Calculated properties

M06-SX gives AgNaPo [P4/nmm] a calculated min. direct gap of 0.370 eV.